Relaxed structures from a DFT study of interstitial Ni at the Ga core of the perfect 60° dislocation in GaAs (F-43m)

They can include metastable forms and reference structures, such as a clean host or a free molecule. Learned potentials proposed many of the starting structures, and made any amorphous part.

The defect in the dipole's cell (As288Ga288Ni, charge +1), relaxed in r2SCAN:
577
Lattice="18.9511 -19.7375 -0.8986 22.6495 19.7375 0.508 0 0 16.0337" pbc="T T T"
As 22.957 -3.715 -0.019
As 30.432 -3.375 0.003
Ga 18.326 -2.879 -0.014
Ga 25.239 -2.863 -0.033
Ga 23.173 -6.177 0.135
As 16.089 -3.754 0.078
As 20.647 -16.861 0.214
Ga 23.026 -16.027 0.209
As 23.189 -13.56 0.238
As 25.6 -10.28 0.23
Ga 20.926 -9.456 0.222
As 20.867 -6.995 0.158
As 27.938 -6.933 0.196
Ga 16.266 -6.195 0.22
Ga 16.129 -16.033 0.272
As 16.278 -13.581 0.331
Ga 25.552 -12.769 0.252
Ga 18.582 -12.742 0.268
As 18.622 -10.287 0.268
Ga 27.944 -9.448 0.267
Ga 30.261 -5.983 0.298
Ga 14.07 -9.483 0.388
As 14.01 -7.061 0.389
Ga 11.644 -3.015 0.412
As 11.138 -0.641 0.386
As 11.785 -10.292 0.516
Ga 32.935 -2.707 0.503
Ga 9.476 -6.369 0.623
As 7.164 -7.051 0.73
As 9.471 -3.986 0.749
As 40.434 -0.435 0.67
As 33.533 -0.296 0.744
Ga 35.938 0.455 0.701
As 36.468 2.875 0.844
Ga 5.176 -2.855 0.88
Ga 32.141 3.966 1.015
Ga 34.446 7.04 0.966
As 5.713 -0.439 1.076
Ga 8.137 0.333 1.068
Ga 1.202 0.441 1.052
As 8.824 2.745 1.139
As 32.132 6.354 1.068
As 29.905 3.104 1.151
Ga 27.564 7.073 1.245
Ga 29.816 10.279 1.168
Ga 11.357 3.453 1.266
As 11.316 6.004 1.252
Ga 13.653 6.924 1.332
As 13.661 9.448 1.282
As 27.524 9.493 1.263
Ga 25.336 13.589 1.345
Ga 25.441 3.747 1.413
As 18.405 6.152 1.411
As 25.313 6.191 1.356
Ga 20.71 6.982 1.406
As 20.671 9.443 1.382
Ga 16.007 10.272 1.358
Ga 22.975 10.281 1.356
As 23.033 12.738 1.386
As 16.077 12.76 1.367
Ga 18.436 13.558 1.405
As 25.511 16.041 1.426
As 14.442 -0.541 1.541
As 16.25 2.835 1.462
As 23.205 2.864 1.501
Ga 18.552 3.686 1.49
As 18.641 16.022 1.468
Ga 21.009 16.864 1.472
As 21.351 -0.439 1.74
As 28.239 -0.292 1.729
Ga 16.671 0.387 1.663
Ga 23.605 0.426 1.717
Ga 28.74 -2.691 1.88
As 19.502 -3.718 2.015
As 26.478 -3.656 2.002
Ga 21.774 -2.88 1.972
Ga 30.29 0.885 2.047
Ni 30.357 -4.274 2.119
Ga 14.927 -2.926 2.065
Ga 19.54 -16.023 2.226
Ga 22.041 -12.736 2.243
As 22.091 -10.27 2.229
Ga 24.421 -9.454 2.225
As 17.417 -7.015 2.225
As 24.386 -6.978 2.158
Ga 19.695 -6.173 2.154
Ga 26.716 -6.134 2.175
As 17.204 -16.883 2.265
As 19.711 -13.565 2.266
Ga 15.182 -12.733 2.35
As 29.114 -10.314 2.295
Ga 17.483 -9.462 2.277
As 31.508 -6.865 2.347
As 15.199 -10.298 2.378
Ga 12.871 -6.266 2.411
As 12.745 -3.854 2.396
Ga 10.64 -9.523 2.542
Ga 33.887 -6.111 2.472
As 34.046 -3.628 2.524
As 10.614 -7.125 2.6
Ga 36.474 -2.86 2.578
As 36.984 -0.428 2.696
Ga 39.361 0.421 2.684
Ga 6.077 -6.207 2.757
Ga 8.462 -3.092 2.794
Ga 32.588 0.712 2.799
As 6.162 -3.777 2.861
Ga 35.463 3.784 2.87
As 35.54 6.207 2.95
As 33.171 3.076 2.99
As 9.045 -0.725 3.096
As 2.277 -0.414 3.051
Ga 4.653 0.438 3.078
As 5.207 2.864 3.11
Ga 7.655 3.622 3.138
Ga 30.998 7.114 3.094
Ga 28.765 3.9 3.172
As 7.761 6.114 3.163
As 28.719 6.308 3.231
Ga 10.141 6.891 3.235
As 30.966 9.515 3.151
As 12.667 2.707 3.308
Ga 12.486 10.309 3.266
Ga 26.395 10.305 3.282
As 26.429 12.741 3.333
Ga 13.144 0.238 3.424
As 26.595 2.921 3.422
Ga 14.987 3.636 3.423
As 14.88 6.121 3.358
As 21.881 6.161 3.415
Ga 17.206 6.965 3.402
Ga 24.16 7.008 3.364
As 17.183 9.443 3.369
As 24.114 9.457 3.353
Ga 19.512 10.264 3.387
As 19.58 12.73 3.408
Ga 21.908 13.565 3.4
Ga 24.441 16.89 3.444
As 19.762 2.858 3.519
Ga 22.036 3.705 3.492
As 22.11 16.023 3.467
As 17.892 -0.444 3.715
Ga 20.152 0.412 3.706
Ga 27.025 0.506 3.719
As 24.806 -0.424 3.765
As 22.988 -3.71 4.01
Ga 18.327 -2.878 3.998
Ga 25.283 -2.86 4.004
Ga 23.177 -6.174 4.144
As 16.09 -3.754 4.089
As 20.649 -16.86 4.223
Ga 23.028 -16.025 4.217
As 23.192 -13.558 4.246
As 25.608 -10.274 4.238
Ga 20.927 -9.455 4.23
As 20.87 -6.993 4.167
As 27.971 -6.915 4.21
Ga 16.266 -6.195 4.229
Ga 16.126 -16.037 4.281
As 16.277 -13.583 4.34
Ga 25.556 -12.765 4.261
Ga 18.581 -12.743 4.277
As 18.623 -10.286 4.277
Ga 27.954 -9.434 4.282
Ga 30.332 -6.019 4.347
As 30.498 -3.501 4.291
Ga 14.07 -9.482 4.396
As 14.01 -7.06 4.398
Ga 11.644 -3.016 4.419
As 11.137 -0.643 4.389
As 11.786 -10.291 4.524
Ga 9.476 -6.369 4.631
Ga 32.947 -2.775 4.567
As 7.163 -7.051 4.738
As 40.436 -0.435 4.68
Ga 35.922 0.442 4.713
As 9.471 -3.987 4.756
As 33.521 -0.332 4.762
Ga 5.175 -2.855 4.889
As 36.465 2.866 4.854
Ga 32.14 3.968 5.023
Ga 34.446 7.041 4.974
As 5.71 -0.439 5.086
Ga 8.132 0.334 5.078
Ga 1.204 0.442 5.061
As 8.822 2.745 5.148
As 32.132 6.356 5.075
As 29.905 3.107 5.158
Ga 29.816 10.28 5.176
Ga 11.356 3.453 5.274
As 11.317 6.004 5.26
Ga 13.654 6.923 5.338
Ga 27.564 7.074 5.252
As 13.661 9.445 5.295
As 27.524 9.494 5.27
Ga 25.444 3.746 5.422
As 18.404 6.152 5.419
As 25.313 6.19 5.364
Ga 20.71 6.982 5.415
As 20.671 9.444 5.391
Ga 16.007 10.271 5.365
Ga 22.975 10.282 5.364
As 23.033 12.738 5.396
As 16.083 12.759 5.381
Ga 18.439 13.558 5.418
Ga 25.336 13.589 5.354
As 25.51 16.041 5.435
As 14.441 -0.541 5.549
As 16.249 2.835 5.47
As 23.207 2.863 5.511
Ga 18.552 3.687 5.499
As 18.642 16.023 5.479
Ga 21.01 16.864 5.481
As 28.279 -0.367 5.75
Ga 16.67 0.388 5.672
Ga 23.611 0.424 5.732
As 21.355 -0.439 5.75
As 19.506 -3.716 6.025
As 26.599 -3.663 6.031
Ga 21.781 -2.88 5.985
Ga 14.926 -2.925 6.074
Ga 28.951 -2.789 6.089
Ga 30.275 0.893 6.063
Ga 19.54 -16.023 6.234
As 22.093 -10.269 6.237
Ga 24.424 -9.454 6.231
As 17.418 -7.014 6.234
As 24.388 -6.978 6.163
Ga 19.697 -6.172 6.163
Ga 26.718 -6.144 6.183
As 17.204 -16.884 6.273
As 19.712 -13.565 6.274
Ga 22.042 -12.735 6.251
As 29.122 -10.319 6.304
Ga 17.484 -9.461 6.285
Ga 15.182 -12.731 6.358
As 15.2 -10.297 6.386
As 31.504 -6.926 6.363
Ga 12.87 -6.265 6.419
As 12.744 -3.852 6.405
Ga 33.876 -6.136 6.487
Ga 10.64 -9.522 6.551
As 10.614 -7.124 6.609
As 34.08 -3.653 6.562
Ga 36.492 -2.868 6.603
As 36.984 -0.432 6.706
Ga 39.361 0.42 6.693
Ga 6.077 -6.208 6.766
Ga 8.463 -3.092 6.801
Ga 32.576 0.724 6.798
As 6.163 -3.777 6.868
Ga 35.463 3.787 6.876
As 33.172 3.082 6.996
As 35.541 6.209 6.958
As 9.049 -0.726 7.103
As 2.276 -0.414 7.061
Ga 4.652 0.438 7.089
As 5.207 2.864 7.119
Ga 7.654 3.622 7.147
Ga 30.998 7.114 7.101
Ga 28.764 3.903 7.178
As 7.761 6.113 7.171
As 28.719 6.31 7.239
Ga 10.14 6.891 7.244
As 30.966 9.515 7.159
As 12.666 2.707 7.316
Ga 12.499 10.299 7.294
Ga 26.395 10.304 7.291
As 26.429 12.74 7.342
Ga 13.143 0.239 7.431
As 26.6 2.911 7.425
Ga 14.986 3.637 7.431
As 14.878 6.122 7.368
As 21.881 6.16 7.423
Ga 17.205 6.965 7.411
Ga 24.16 7.008 7.372
As 17.182 9.442 7.379
As 24.114 9.457 7.361
Ga 19.51 10.263 7.396
As 19.581 12.729 7.42
Ga 21.908 13.565 7.411
As 19.761 2.859 7.527
Ga 22.036 3.705 7.499
As 22.109 16.024 7.478
Ga 24.441 16.89 7.454
As 17.891 -0.444 7.722
Ga 20.152 0.412 7.713
Ga 27.048 0.491 7.709
As 24.823 -0.433 7.769
As 23.013 -3.708 8.011
Ga 18.326 -2.878 8.005
Ga 25.324 -2.871 8.003
As 16.09 -3.753 8.096
As 20.648 -16.86 8.231
Ga 23.028 -16.025 8.226
As 25.609 -10.273 8.246
Ga 20.929 -9.453 8.238
As 20.873 -6.991 8.175
As 27.962 -6.919 8.218
Ga 16.266 -6.194 8.237
Ga 23.181 -6.172 8.15
As 30.345 -3.438 8.184
Ga 16.125 -16.037 8.289
As 16.278 -13.582 8.348
As 23.192 -13.558 8.255
Ga 25.556 -12.765 8.269
Ga 18.582 -12.742 8.285
As 18.624 -10.285 8.285
Ga 27.956 -9.439 8.287
Ga 30.31 -5.996 8.304
Ga 14.07 -9.482 8.404
As 14.01 -7.06 8.406
Ga 11.642 -3.015 8.428
As 11.137 -0.641 8.401
As 11.786 -10.29 8.532
Ga 32.89 -2.743 8.522
Ga 9.476 -6.368 8.639
As 7.164 -7.05 8.746
As 40.435 -0.436 8.689
Ga 35.918 0.443 8.718
As 9.469 -3.986 8.765
As 33.507 -0.32 8.761
Ga 5.177 -2.855 8.897
As 36.463 2.867 8.861
Ga 32.141 3.969 9.029
Ga 34.446 7.042 8.982
As 5.713 -0.44 9.093
Ga 8.137 0.333 9.085
Ga 1.204 0.442 9.071
As 32.132 6.357 9.083
As 8.823 2.744 9.156
As 29.904 3.111 9.166
Ga 29.816 10.28 9.185
Ga 11.355 3.452 9.283
As 11.315 6.001 9.269
Ga 27.563 7.074 9.261
As 13.665 9.429 9.314
As 27.524 9.494 9.279
Ga 25.444 3.743 9.421
As 18.404 6.152 9.428
As 25.313 6.188 9.369
Ga 13.654 6.914 9.355
Ga 20.709 6.982 9.422
As 20.671 9.443 9.4
Ga 16.007 10.263 9.38
Ga 22.975 10.281 9.372
As 16.077 12.75 9.396
As 23.034 12.738 9.405
Ga 18.435 13.552 9.429
Ga 25.337 13.588 9.363
As 25.513 16.04 9.443
As 16.248 2.835 9.479
As 23.209 2.86 9.515
Ga 18.55 3.687 9.507
As 18.649 16.016 9.499
Ga 21.015 16.863 9.497
As 14.44 -0.541 9.556
Ga 16.669 0.388 9.679
Ga 23.616 0.42 9.73
As 21.357 -0.439 9.753
As 28.272 -0.358 9.769
As 19.511 -3.716 10.028
Ga 21.788 -2.881 9.982
As 26.603 -3.655 10.055
Ga 14.923 -2.925 10.08
Ga 28.954 -2.771 10.112
Ga 30.268 0.9 10.079
Ga 19.539 -16.023 10.242
As 22.094 -10.268 10.245
Ga 24.425 -9.453 10.239
As 17.418 -7.014 10.241
As 24.389 -6.976 10.172
Ga 19.696 -6.171 10.169
Ga 26.717 -6.136 10.194
As 17.202 -16.884 10.281
As 19.712 -13.564 10.282
Ga 22.042 -12.734 10.259
As 29.12 -10.317 10.313
Ga 17.484 -9.461 10.293
As 31.477 -6.886 10.349
Ga 15.182 -12.731 10.365
As 15.2 -10.296 10.394
Ga 12.87 -6.266 10.427
As 12.742 -3.853 10.412
Ga 33.857 -6.125 10.487
As 34.02 -3.639 10.539
Ga 10.64 -9.522 10.559
As 10.614 -7.124 10.617
Ga 36.461 -2.864 10.598
As 36.975 -0.432 10.712
Ga 39.357 0.42 10.7
Ga 6.078 -6.208 10.774
Ga 8.462 -3.092 10.811
Ga 32.57 0.727 10.807
As 6.162 -3.777 10.878
Ga 35.463 3.787 10.883
As 33.172 3.083 11.003
As 35.54 6.21 10.965
As 9.045 -0.725 11.113
As 2.278 -0.414 11.068
Ga 4.654 0.438 11.096
As 5.208 2.865 11.127
Ga 30.998 7.115 11.109
Ga 7.655 3.622 11.155
Ga 28.764 3.904 11.186
As 7.761 6.114 11.179
As 28.719 6.31 11.248
As 30.965 9.516 11.167
As 12.666 2.706 11.325
Ga 10.14 6.891 11.252
Ga 12.49 10.319 11.288
Ga 26.396 10.304 11.299
Ga 13.144 0.238 11.44
As 26.594 2.923 11.432
Ga 14.986 3.634 11.443
As 14.88 6.118 11.381
As 21.881 6.159 11.43
Ga 17.206 6.963 11.421
Ga 24.16 7.007 11.377
As 17.184 9.439 11.392
As 24.114 9.456 11.368
Ga 19.512 10.26 11.406
As 19.58 12.725 11.43
As 26.43 12.74 11.35
Ga 21.908 13.563 11.42
As 19.761 2.858 11.533
Ga 22.036 3.704 11.503
As 22.116 16.021 11.487
Ga 24.446 16.89 11.463
As 17.89 -0.444 11.727
Ga 20.15 0.412 11.716
Ga 27.031 0.509 11.71
As 24.813 -0.43 11.777
As 22.999 -3.709 12.017
Ga 18.322 -2.879 12.006
Ga 25.303 -2.869 12.003
As 16.087 -3.754 12.101
As 20.649 -16.86 12.239
Ga 23.028 -16.025 12.234
Ga 20.927 -9.455 12.246
As 20.869 -6.993 12.182
As 27.958 -6.918 12.227
Ga 16.266 -6.195 12.244
Ga 23.175 -6.173 12.156
As 30.331 -3.427 12.199
Ga 16.125 -16.037 12.298
As 23.191 -13.558 12.263
Ga 25.556 -12.765 12.277
Ga 18.581 -12.742 12.293
As 18.623 -10.286 12.293
As 25.607 -10.274 12.255
Ga 27.954 -9.439 12.297
Ga 30.3 -5.987 12.323
As 16.277 -13.582 12.356
Ga 14.07 -9.482 12.412
As 14.01 -7.06 12.414
Ga 11.643 -3.016 12.436
As 11.137 -0.643 12.406
As 11.785 -10.29 12.541
Ga 32.888 -2.737 12.538
Ga 9.476 -6.37 12.648
As 40.435 -0.436 12.694
Ga 35.919 0.444 12.728
As 7.164 -7.051 12.755
As 9.471 -3.988 12.773
As 33.505 -0.315 12.771
Ga 5.177 -2.855 12.907
As 36.462 2.868 12.869
Ga 32.139 3.97 13.036
Ga 34.445 7.042 12.99
As 5.711 -0.439 13.103
Ga 8.133 0.334 13.095
Ga 1.204 0.442 13.077
As 32.131 6.357 13.091
As 8.823 2.745 13.165
As 29.904 3.106 13.173
Ga 29.816 10.279 13.194
Ga 11.356 3.452 13.291
As 11.315 6.003 13.277
Ga 27.564 7.073 13.27
As 13.657 9.447 13.314
As 27.524 9.493 13.288
Ga 25.439 3.75 13.43
As 18.406 6.15 13.437
As 25.312 6.192 13.378
Ga 13.651 6.925 13.358
Ga 20.711 6.98 13.431
As 20.673 9.441 13.409
Ga 16.002 10.271 13.384
Ga 22.976 10.279 13.381
As 23.035 12.736 13.413
As 16.064 12.76 13.398
Ga 18.428 13.555 13.433
Ga 25.338 13.588 13.371
As 16.25 2.833 13.488
As 23.204 2.864 13.522
Ga 18.552 3.685 13.515
As 18.639 16.02 13.49
As 25.514 16.04 13.453
Ga 21.01 16.863 13.496
As 14.441 -0.541 13.565
Ga 16.671 0.386 13.688
Ga 23.603 0.425 13.734
As 21.348 -0.438 13.759
As 28.253 -0.333 13.767
As 19.495 -3.719 14.031
Ga 21.764 -2.881 13.982
As 26.554 -3.666 14.065
Ga 14.926 -2.926 14.089
Ga 28.869 -2.752 14.065
Ga 30.269 0.895 14.092
Ga 24.42 -9.457 14.247
As 17.417 -7.015 14.25
As 24.376 -6.981 14.178
Ga 19.694 -6.173 14.177
Ga 26.702 -6.149 14.199
As 17.204 -16.883 14.289
Ga 19.539 -16.024 14.25
As 19.711 -13.565 14.291
Ga 22.04 -12.736 14.267
As 22.09 -10.271 14.253
As 29.12 -10.317 14.321
Ga 17.483 -9.462 14.301
Ga 15.182 -12.731 14.374
As 15.199 -10.297 14.402
As 31.471 -6.875 14.374
Ga 12.871 -6.265 14.436
As 12.744 -3.853 14.422
Ga 33.857 -6.118 14.501
As 34.046 -3.634 14.54
Ga 10.641 -9.523 14.568
As 10.614 -7.124 14.626
Ga 36.476 -2.864 14.6
As 36.983 -0.431 14.718
Ga 39.361 0.42 14.707
Ga 6.078 -6.208 14.783
Ga 8.464 -3.092 14.819
Ga 32.574 0.73 14.818
As 6.164 -3.777 14.886
Ga 35.463 3.788 14.892
As 33.171 3.087 15.011
As 35.54 6.21 14.974
As 9.051 -0.726 15.12
As 2.276 -0.414 15.076
Ga 4.652 0.438 15.105
As 5.207 2.864 15.135
Ga 30.998 7.113 15.119
Ga 7.654 3.622 15.163
Ga 28.767 3.901 15.195
As 7.761 6.113 15.188
As 30.966 9.514 15.176
As 12.667 2.707 15.333
As 28.719 6.308 15.257
Ga 10.14 6.891 15.26
Ga 12.487 10.33 15.296
Ga 26.396 10.304 15.308
Ga 13.144 0.238 15.449
As 26.59 2.932 15.44
Ga 14.987 3.637 15.449
As 14.879 6.123 15.384
As 21.882 6.16 15.44
Ga 17.206 6.966 15.427
Ga 24.16 7.007 15.389
As 17.182 9.443 15.395
As 24.115 9.456 15.378
Ga 19.511 10.263 15.412
As 19.579 12.728 15.432
As 26.43 12.74 15.359
Ga 21.907 13.564 15.425
As 19.762 2.858 15.544
Ga 22.036 3.704 15.514
As 22.109 16.023 15.492
Ga 24.441 16.89 15.469
As 17.891 -0.445 15.738
Ga 20.151 0.411 15.728
Ga 27.009 0.521 15.709
As 24.795 -0.423 15.779
